| Formula | Space group | Theory | Result |
|---|---|---|---|
| Ti3Mn4Si4 | Immm | r²SCAN | principal EFG component V_zz at the Mn site 3.75 ×10²¹ V/m²; (V_xx − V_yy)/V_zz at the Mn site 0.87; Mn quadrupolar coupling magnitude 30.0 MHz; highest ν_NQR(Mn) 8.09 MHz |
| Zr5Sn3Se | P63/mcm | r²SCAN | principal EFG component V_zz at the Sn site 12.1 ×10²¹ V/m²; (V_xx − V_yy)/V_zz at the Sn site 0.52; principal EFG component V_zz at the Se site -6.85 ×10²¹ V/m²; (V_xx − V_yy)/V_zz at the Se site 0.00 |
| La3TcO7 | Cmcm | r²SCAN | principal EFG component V_zz at the Tc site -8.55 ×10²¹ V/m²; (V_xx − V_yy)/V_zz at the Tc site 0.11; Tc quadrupolar coupling magnitude 26.7 MHz; highest ν_NQR(Tc) 4.44 MHz |
| Ti12AlSn3 | Pmmm | r²SCAN | principal EFG component V_zz at the Al site -0.49 ×10²¹ V/m²; (V_xx − V_yy)/V_zz at the Al site 0.02; Al quadrupolar coupling magnitude 1.75 MHz; highest ν_NQR(Al) 0.523 MHz |
| Sr2Pd15Bi2 | R-3m | r²SCAN | principal EFG component V_zz at the Sr site 5.25 ×10²¹ V/m²; (V_xx − V_yy)/V_zz at the Sr site 0.00; Sr quadrupolar coupling magnitude 38.7 MHz; highest ν_NQR(Sr) 6.45 MHz; principal EFG component V_zz at the Bi site -4.88 ×10²¹ V/m²; (V_xx − V_yy)/V_zz at the Bi site 0.00 |
| Y3ScZn2 | P4/mmm | r²SCAN | principal EFG component V_zz at the Sc site 0.09 ×10²¹ V/m²; (V_xx − V_yy)/V_zz at the Sc site 0.00; Sc quadrupolar coupling magnitude 0.479 MHz; highest ν_NQR(Sc) 0.103 MHz; principal EFG component V_zz at the Zn site -0.68 ×10²¹ V/m²; (V_xx − V_yy)/V_zz at the Zn site 0.00 |
| K2LiCrCl6 | P-3m1 | r2SCAN+U+rVV10 | principal EFG component V_zz at the K site 0.71 ×10²¹ V/m²; (V_xx − V_yy)/V_zz at the K site 0.00; K quadrupolar coupling magnitude 1.04 MHz; highest ν_NQR(K) 0.521 MHz; principal EFG component V_zz at the Li site 0.043 ×10²¹ V/m²; (V_xx − V_yy)/V_zz at the Li site 0.00 |
| C8H10N8O2 | P21/c | r2SCAN+rVV10 | principal EFG component V_zz at the O site -13.7 ×10²¹ V/m²; (V_xx − V_yy)/V_zz at the O site 0.72; O quadrupolar coupling magnitude 8.50 MHz; highest ν_NQR(O) 2.35 MHz |
| SmNiGe2 | Cmcm | r²SCAN | principal EFG component V_zz at the Ni site -0.88 ×10²¹ V/m²; (V_xx − V_yy)/V_zz at the Ni site 0.90; Ni quadrupolar coupling magnitude 3.43 MHz; highest ν_NQR(Ni) 1.94 MHz |
| ScRh2Al | P4/mmm | r²SCAN | principal EFG component V_zz at the Sc site 0.62 ×10²¹ V/m²; (V_xx − V_yy)/V_zz at the Sc site 0.00; Sc quadrupolar coupling magnitude 3.31 MHz; highest ν_NQR(Sc) 0.709 MHz; principal EFG component V_zz at the Rh site -6.07 ×10²¹ V/m²; (V_xx − V_yy)/V_zz at the Rh site 0.46 |
| TiTa2V2B6 | Cmmm | r²SCAN | principal EFG component V_zz at the Ti site 1.47 ×10²¹ V/m²; (V_xx − V_yy)/V_zz at the Ti site 0.59; Ti quadrupolar coupling magnitude 8.75 MHz; highest ν_NQR(Ti) 1.81 MHz; principal EFG component V_zz at the Ta site 6.07 ×10²¹ V/m²; (V_xx − V_yy)/V_zz at the Ta site 0.01 |
| C4H6CuN3 | I-42d | r2SCAN+rVV10 | principal EFG component V_zz at the Cu site 16.5 ×10²¹ V/m²; (V_xx − V_yy)/V_zz at the Cu site 0.19; Cu quadrupolar coupling magnitude 87.9 MHz; highest ν_NQR(Cu) 44.2 MHz |
| MgAgInGa | R3m | r²SCAN | principal EFG component V_zz at the In site -2.50 ×10²¹ V/m²; (V_xx − V_yy)/V_zz at the In site 0.02; In quadrupolar coupling magnitude 46.7 MHz; highest ν_NQR(In) 7.78 MHz; principal EFG component V_zz at the Ga site 1.58 ×10²¹ V/m²; (V_xx − V_yy)/V_zz at the Ga site 0.01 |
| ZrTi2B6 | P6/mmm | r²SCAN | principal EFG component V_zz at the Zr site 3.20 ×10²¹ V/m²; (V_xx − V_yy)/V_zz at the Zr site 0.00; Zr quadrupolar coupling magnitude 13.6 MHz; highest ν_NQR(Zr) 4.09 MHz; principal EFG component V_zz at the Ti site 2.49 ×10²¹ V/m²; (V_xx − V_yy)/V_zz at the Ti site 0.00 |
| CsIClF | R3m | r2SCAN+rVV10 | principal EFG component V_zz at the Cs site -0.83 ×10²¹ V/m²; (V_xx − V_yy)/V_zz at the Cs site 0.00; Cs quadrupolar coupling magnitude 0.069 MHz; highest ν_NQR(Cs) 0.015 MHz; principal EFG component V_zz at the I site 189 ×10²¹ V/m²; (V_xx − V_yy)/V_zz at the I site 0.00 |
| BaAg2Sn | R-3m | r²SCAN | principal EFG component V_zz at the Sn site -5.81 ×10²¹ V/m²; (V_xx − V_yy)/V_zz at the Sn site 0.00 |
| BaAg2GeTe4 | I222 | r2SCAN+rVV10 | principal EFG component V_zz at the Ag site -12.2 ×10²¹ V/m²; (V_xx − V_yy)/V_zz at the Ag site 0.31; principal EFG component V_zz at the Ba site -2.07 ×10²¹ V/m²; (V_xx − V_yy)/V_zz at the Ba site 0.14; Ba quadrupolar coupling magnitude 11.8 MHz; highest ν_NQR(Ba) 5.92 MHz |
| Ru2GaB | Cmcm | r²SCAN | principal EFG component V_zz at the Ru site -6.95 ×10²¹ V/m²; (V_xx − V_yy)/V_zz at the Ru site 0.18; Ru quadrupolar coupling magnitude 77.3 MHz; highest ν_NQR(Ru) 23.0 MHz; principal EFG component V_zz at the Ga site 0.89 ×10²¹ V/m²; (V_xx − V_yy)/V_zz at the Ga site 0.94 |
| Na3YSc2Te6 | C2/m | r2SCAN+rVV10 | principal EFG component V_zz at the Y site 0.051 ×10²¹ V/m²; (V_xx − V_yy)/V_zz at the Y site 0.31; principal EFG component V_zz at the Sc site -0.37 ×10²¹ V/m²; (V_xx − V_yy)/V_zz at the Sc site 0.04; Sc quadrupolar coupling magnitude 1.97 MHz; highest ν_NQR(Sc) 0.422 MHz |
| Hf3Ga | Cmcm | r²SCAN | principal EFG component V_zz at the Ga site 9.32 ×10²¹ V/m²; (V_xx − V_yy)/V_zz at the Ga site 0.10; Ga quadrupolar coupling magnitude 38.5 MHz; highest ν_NQR(Ga) 19.3 MHz |
| YZr2Al6 | P6/mmm | r²SCAN | principal EFG component V_zz at the Al site 1.93 ×10²¹ V/m²; (V_xx − V_yy)/V_zz at the Al site 0.36; Al quadrupolar coupling magnitude 6.85 MHz; highest ν_NQR(Al) 2.01 MHz |
| Y2In2AlSn3 | Pmmm | r²SCAN | principal EFG component V_zz at the Y site -0.61 ×10²¹ V/m²; (V_xx − V_yy)/V_zz at the Y site 0.48; principal EFG component V_zz at the In site 9.36 ×10²¹ V/m²; (V_xx − V_yy)/V_zz at the In site 0.45; In quadrupolar coupling magnitude 175 MHz; highest ν_NQR(In) 28.6 MHz |
| nickel phosphorus triselenide (NiPSe3) | R-3 | r2SCAN+rVV10 | principal EFG component V_zz at the Ni site 0.26 ×10²¹ V/m²; (V_xx − V_yy)/V_zz at the Ni site 0.16; Ni quadrupolar coupling magnitude 1.02 MHz; highest ν_NQR(Ni) 0.514 MHz; principal EFG component V_zz at the P site -0.82 ×10²¹ V/m²; (V_xx − V_yy)/V_zz at the P site 0.03 |
| Y4Ir7Ga6 | Im-3m | r²SCAN | principal EFG component V_zz at the Y site 11.3 ×10²¹ V/m²; (V_xx − V_yy)/V_zz at the Y site 0.00; principal EFG component V_zz at the Ga site -0.80 ×10²¹ V/m²; (V_xx − V_yy)/V_zz at the Ga site 0.00; Ga quadrupolar coupling magnitude 3.31 MHz; highest ν_NQR(Ga) 1.66 MHz |
| K2BiMoO4(PO4) | Ibca | r²SCAN | principal EFG component V_zz at the K site -2.83 ×10²¹ V/m²; (V_xx − V_yy)/V_zz at the K site 0.42; K quadrupolar coupling magnitude 4.12 MHz; highest ν_NQR(K) 2.12 MHz; principal EFG component V_zz at the Bi site 4.87 ×10²¹ V/m²; (V_xx − V_yy)/V_zz at the Bi site 0.38 |
| CaZr(SO4)3 | R3c | r²SCAN | principal EFG component V_zz at the Ca site 1.52 ×10²¹ V/m²; (V_xx − V_yy)/V_zz at the Ca site 0.00; Ca quadrupolar coupling magnitude 1.50 MHz; highest ν_NQR(Ca) 0.322 MHz; principal EFG component V_zz at the Zr site -1.07 ×10²¹ V/m²; (V_xx − V_yy)/V_zz at the Zr site 0.00 |
| MgBe2TeO6 | C2/c | r²SCAN | principal EFG component V_zz at the Mg site 1.85 ×10²¹ V/m²; (V_xx − V_yy)/V_zz at the Mg site 0.40; Mg quadrupolar coupling magnitude 8.89 MHz; highest ν_NQR(Mg) 2.59 MHz; principal EFG component V_zz at the Be site 0.23 ×10²¹ V/m²; (V_xx − V_yy)/V_zz at the Be site 0.43 |
| LaScCo10 | Pmmm | r²SCAN | principal EFG component V_zz at the La site -9.55 ×10²¹ V/m²; (V_xx − V_yy)/V_zz at the La site 1; La quadrupolar coupling magnitude 47.6 MHz; highest ν_NQR(La) 9.10 MHz; principal EFG component V_zz at the Sc site 4.52 ×10²¹ V/m²; (V_xx − V_yy)/V_zz at the Sc site 0.22 |
| Hf2CuAs | P21/m | r²SCAN | principal EFG component V_zz at the Cu site 3.66 ×10²¹ V/m²; (V_xx − V_yy)/V_zz at the Cu site 0.92; Cu quadrupolar coupling magnitude 19.4 MHz; highest ν_NQR(Cu) 11.0 MHz; principal EFG component V_zz at the As site 2.93 ×10²¹ V/m²; (V_xx − V_yy)/V_zz at the As site 0.23 |
| YVO3 | C2/c | r2SCAN+U | principal EFG component V_zz at the Y site 8.46 ×10²¹ V/m²; (V_xx − V_yy)/V_zz at the Y site 0.84 |
| La4VOSe6 | P63mc | r²SCAN | principal EFG component V_zz at the V site -0.45 ×10²¹ V/m²; (V_xx − V_yy)/V_zz at the V site 0.08; V quadrupolar coupling magnitude 0.566 MHz; highest ν_NQR(V) 0.121 MHz; principal EFG component V_zz at the O site 0.70 ×10²¹ V/m²; (V_xx − V_yy)/V_zz at the O site 0.05 |
| BaPtP | P21/c | r2SCAN+rVV10 | principal EFG component V_zz at the Ba site -5.00 ×10²¹ V/m²; (V_xx − V_yy)/V_zz at the Ba site 0.36; Ba quadrupolar coupling magnitude 28.5 MHz; highest ν_NQR(Ba) 14.6 MHz; principal EFG component V_zz at the P site -3.46 ×10²¹ V/m²; (V_xx − V_yy)/V_zz at the P site 0.95 |